According to DFT (r2SCAN), RbCuF4 in I4/mcm has a formation energy from the elements of -2.14 eV/atom. According to DFT (PBE), Ce2RuAl3 in R-3m has a formation energy from the elements of -0.49 eV/atom. At the LAK level, BaSi2 in Pnma shows a formation energy from the elements of -0.22 eV/atom. At the r²SCANh level, LiCuMgS2 in P3m1 shows a formation energy from the elements of -1.20 eV/atom. According to r²SCAN+rVV10, Cs2Re2Se5 in R-3c has a formation energy from the elements of -0.83 eV/atom. At the r²SCAN+U level, double perovskite Sr2NiUO6 shows a formation energy from the elements of -2.94 eV/atom. At the DFT (r2SCAN) level, PtTh2Cl2 in P-3m1 shows a formation energy from the elements of -1.78 eV/atom. At the DFT (PBEsol) level, Bi2HgF8 in C2/m shows a formation energy from the elements of -2.13 eV/atom.